First-principles data

Crystal; Symmetry; System; Method; Remark; Maximum zone-center phonon frequency (no LO-TO splitting) [cm⁻¹]
CaNi2InZn2; P-3m1; on the lattice of CaNi2AgZn2; HSE03; without LO-TO splitting; 219